With transition-state theory on r²SCAN+rVV10, we obtain for the reaction Si-O + NH3 → Si-NH2 + H-O of one molecule with one Si-O bond in H-containing amorphous SiOCN (11 at.% H, simulated as Si40O40N18C10H14) (at one 1.68 Å bond picked for a low transition state, with the attacked Si bonded to 2 O, 1 N and 1 C, and the leaving O to 2 Si at an angle of 153° to the bond) (remark: not checked against measurements; the glass is a bond-switching model; other bonds change too; the highest of 2 saddles; includes the molecule's move from another atom, where it may react more easily; no tunnelling or back reaction) a log₁₀(k0/s⁻¹) at 25 °C, with the zero-point term absorbed into the prefactor k0 of 13.4, a log₁₀ k (k in s⁻¹, from the reactant complex, 400 °C) of 6.7, a log₁₀(k0/s⁻¹) at 400 °C, with the zero-point term absorbed into the prefactor k0 of 13.3, a log₁₀ k (k in s⁻¹, from the reactant complex, 900 °C) of 9.5 and a log₁₀(k0/s⁻¹) at 900 °C, with the zero-point term absorbed into the prefactor k0 of 13.2.

With transition-state theory on r²SCAN+rVV10, we obtain for the reaction Ga-O + H2 → Ga-H + H-O of one molecule with one Ga-O bond in non-crystalline InGaZnO4 (at one 2.13 Å bond picked for a low transition state, with the attacked Ga bonded to 5 O, and the leaving O to 2 Zn, 1 In and 1 Ga at angles of 93°, 121° and 129° to the bond) (remark: not checked against measurements; a learned potential made the glass; reducing the cations instead may be far more favourable; no tunnelling or back reaction) a log₁₀(k0/s⁻¹) at 25 °C, with the zero-point term absorbed into the prefactor k0 of 13.4, a log₁₀(k0/s⁻¹) at 400 °C, with the zero-point term absorbed into the prefactor k0 of 12.9 and a log₁₀(k0/s⁻¹) at 900 °C, with the zero-point term absorbed into the prefactor k0 of 12.7.

With transition-state theory on r²SCAN+rVV10, we obtain for the reaction Ta-N + H2O → Ta-OH + H-N of one molecule with one Ta-N bond in non-crystalline Ta3N5 (at one representative 2.09 Å Ta–N bond, attacked Ta coordinated by 5 N, leaving N by 4 Ta at 97°, 99° and 148° to that bond) (remark: not checked against measurements; a learned potential made the glass; other bonds change too; the attacked bond doesn't fully break; no tunnelling or back reaction) a log₁₀(k0/s⁻¹) at 25 °C, with the zero-point term absorbed into the prefactor k0 of 14.7, a log₁₀(k0/s⁻¹) at 400 °C, with the zero-point term absorbed into the prefactor k0 of 13.8 and a log₁₀(k0/s⁻¹) at 900 °C, with the zero-point term absorbed into the prefactor k0 of 13.6.

With transition-state theory on r²SCAN+rVV10, we obtain for the reaction Si-Si + H2O → Si-OH + H-Si of one molecule with one Si-Si bond in hydrogenated amorphous SiC with 42 atomic percent hydrogen (simulated as Si40C44H60) (at one representative 2.41 Å bond, attacked Si coordinated to 3 C and 1 Si, leaving Si coordinated to 3 C and 1 Si at 100°, 104° and 118° to that bond) (remark: not checked against measurements; the glass is a bond-switching model; the highest of 2 saddles; no tunnelling or back reaction) a log₁₀(k0/s⁻¹) at 25 °C, with the zero-point term absorbed into the prefactor k0 of 13.6, a log₁₀ k (k in s⁻¹, from the reactant complex, 400 °C) of -7.0, a lg r at 400 °C (reaction frequency r per bond in s⁻¹, gas uptake equilibrated at 1 bar) of -14.0, a log₁₀(k0/s⁻¹) at 400 °C, with the zero-point term absorbed into the prefactor k0 of 12.4, a log₁₀ k (k in s⁻¹, from the reactant complex, 900 °C) of 0.9 and a lg r at 900 °C (reaction frequency r per bond in s⁻¹, gas uptake equilibrated at 1 bar) of -5.8.

With transition-state theory on r²SCAN+rVV10, we obtain for the reaction Si-O + CH3OH → Si-OCH3 + H-O of one molecule with one Si-O bond in non-crystalline SiO2 (single 1.64 Å bond picked for low TS energy, attacked Si 4-fold coordinated by O, leaving O 2-fold coordinated by Si, bond angle at that O 128°) (remark: not checked against measurements; a learned potential made the glass; no tunnelling or back reaction) a log₁₀(k0/s⁻¹) at 25 °C, with the zero-point term absorbed into the prefactor k0 of 14.4, a log₁₀ k (k in s⁻¹, from the reactant complex, 400 °C) of 9.7, a lg r at 400 °C (reaction frequency r per bond in s⁻¹, gas uptake equilibrated at 1 bar) of 2.9, a log₁₀(k0/s⁻¹) at 400 °C, with the zero-point term absorbed into the prefactor k0 of 13.5, a log₁₀ k (k in s⁻¹, from the reactant complex, 900 °C) of 11.1 and a lg r at 900 °C (reaction frequency r per bond in s⁻¹, gas uptake equilibrated at 1 bar) of 3.7.

Calculations on the reaction Si-OH + H2 → Si-H + H2O of one molecule with one Si-OH bond in a-SiO2 with OH:Si = 1:6 (Si36O75H6 cell) (attack at Si with 4 O nearest neighbors, breaking a typical 1.62 Å bond to O, which has 1 H and 1 Si as neighbors and a bond angle of 116°) with transition-state theory on r²SCAN+rVV10 (remark: not checked against measurements; the glass is a bond-switching model; no tunnelling or back reaction) yield a log₁₀(k0/s⁻¹) at 25 °C, with the zero-point term absorbed into the prefactor k0 of 11.7, a log₁₀ k (k in s⁻¹, from the reactant complex, 400 °C) of -4.5, a lg r at 400 °C (reaction frequency r per bond in s⁻¹, gas uptake equilibrated at 1 bar) of -11.1, a log₁₀(k0/s⁻¹) at 400 °C, with the zero-point term absorbed into the prefactor k0 of 11.5, a log₁₀ k (k in s⁻¹, from the reactant complex, 900 °C) of 2.2 and a lg r at 900 °C (reaction frequency r per bond in s⁻¹, gas uptake equilibrated at 1 bar) of -3.7.

With transition-state theory on r²SCAN+rVV10, we obtain for the reaction Si-Si + H2O → Si-OH + H-Si of one molecule with one Si-Si bond in silicon-rich amorphous SiN:H network in which H makes up 13% of the atoms (Si52N56H16 cell) (single reaction site chosen for low ETS, 2.6 Å bond, first shell of attacked Si: 2 N and 2 Si, of leaving Si: 1 N and 3 Si, θ at the leaving atom = 109°, 112° and 126° relative to the bond) (remark: not checked against measurements; the glass is a bond-switching model; no tunnelling or back reaction) a log₁₀(k0/s⁻¹) at 25 °C, with the zero-point term absorbed into the prefactor k0 of 13.5, a log₁₀ k (k in s⁻¹, from the reactant complex, 400 °C) of 6.0, a lg r at 400 °C (reaction frequency r per bond in s⁻¹, gas uptake equilibrated at 1 bar) of 3.9, a log₁₀(k0/s⁻¹) at 400 °C, with the zero-point term absorbed into the prefactor k0 of 12.4, a log₁₀ k (k in s⁻¹, from the reactant complex, 900 °C) of 8.3 and a lg r at 900 °C (reaction frequency r per bond in s⁻¹, gas uptake equilibrated at 1 bar) of 4.3.

Calculations on the reaction Si-H + CH3OH → Si-OCH3 + H2 of one molecule with one Si-H bond in hydrogenated amorphous SiCN with 39 atomic percent hydrogen (simulated as Si36N22C28H54) (at one Si–H bond of length 1.49 Å chosen for a low saddle-point energy, with nearest neighbours 1 H, 2 N and 1 C for the attacked atom and 1 Si for the leaving atom) with transition-state theory on r²SCAN+rVV10 (remark: not checked against measurements; the glass is a bond-switching model; other bonds change too; no tunnelling or back reaction) yield a log₁₀(k0/s⁻¹) at 25 °C, with the zero-point term absorbed into the prefactor k0 of 12.6, a log₁₀ k (k in s⁻¹, from the reactant complex, 400 °C) of -0.6, a lg r at 400 °C (reaction frequency r per bond in s⁻¹, gas uptake equilibrated at 1 bar) of -3.2, a log₁₀(k0/s⁻¹) at 400 °C, with the zero-point term absorbed into the prefactor k0 of 11.6, a log₁₀ k (k in s⁻¹, from the reactant complex, 900 °C) of 4.3 and a lg r at 900 °C (reaction frequency r per bond in s⁻¹, gas uptake equilibrated at 1 bar) of 0.3.

With transition-state theory on r²SCAN+rVV10, we obtain for the reaction Si-CH3 + HCl → Si-Cl + CH4 of one molecule with one Si-CH3 bond in porous organosilicate glass (SiCOH) with two methyl groups to three Si (modelled as Si27C18O45H54) (at one 1.83 Å bond picked as typical, with the attacked Si bonded to 3 O and 1 C, and the leaving C to 3 H and 1 Si at angles of 110°, 111° and 111° to the bond) (remark: not checked against measurements; the glass is a bond-switching model; no tunnelling or back reaction) a log₁₀(k0/s⁻¹) at 900 °C, with the zero-point term absorbed into the prefactor k0 of 11.8.

Calculations on the reaction Si-O + H2 → Si-H + H-O of one molecule with one Si-O bond in H-free amorphous silicon oxycarbide with 9 at.% C (Si42C10O64 model) (representative scissile bond of 1.61 Å, attacked Si center 4-fold coordinated by O, departing O 2-fold by Si with a bond angle of 129°) with transition-state theory on r²SCAN+rVV10 (remark: not checked against measurements; the glass is a bond-switching model; the attacked bond doesn't fully break; no tunnelling or back reaction) yield a log₁₀(k0/s⁻¹) at 900 °C, with the zero-point term absorbed into the prefactor k0 of 12.4.

With transition-state theory on r²SCAN+rVV10, we obtain for the reaction Si-O + HBr → Si-Br + H-O of one molecule with one Si-O bond in organosilicate glass (SiCOH) with 25% of the bridging O atoms replaced by CH2 (Si32C16O48H32 supercell) (one site picked for a low-lying product, d(Si–O) = 1.62 Å, ∠Si–O–Si = 131°, attacked Si bound to 4 O, leaving O to 2 Si) (remark: not checked against measurements; the glass is a bond-switching model; the highest of 2 saddles; rough, as the saddle's unstable mode wasn't resolved; no tunnelling or back reaction) a log₁₀(k0/s⁻¹) at 900 °C, with the zero-point term absorbed into the prefactor k0 of 11.1.

Calculations on the reaction Si-O + HBr → Si-Br + H-O of one molecule with one Si-O bond in organosilicate glass (SiCOH) with one methyl group to each Si (modelled as Si22C22O33H66) (at one 1.63 Å bond picked as typical, with the attacked Si bonded to 3 O and 1 C, and the leaving O to 2 Si at an angle of 130° to the bond) with transition-state theory on r²SCAN+rVV10 (remark: not checked against measurements; the glass is a bond-switching model; rough, as the saddle's unstable mode wasn't resolved; no tunnelling or back reaction) yield a log₁₀(k0/s⁻¹) at 25 °C, with the zero-point term absorbed into the prefactor k0 of 10.8, a log₁₀ k (k in s⁻¹, from the reactant complex, 400 °C) of 0.6, a lg r at 400 °C (reaction frequency r per bond in s⁻¹, gas uptake equilibrated at 1 bar) of -4.6, a log₁₀(k0/s⁻¹) at 400 °C, with the zero-point term absorbed into the prefactor k0 of 11.5, a log₁₀ k (k in s⁻¹, from the reactant complex, 900 °C) of 5.5 and a lg r at 900 °C (reaction frequency r per bond in s⁻¹, gas uptake equilibrated at 1 bar) of -0.4.